First-principles data

Ba8IrPtAu2 (P2/m), (001) surface, ending in 2 Ba over 2 Ba and IrPt by r²SCAN → workfunction 2.32 eV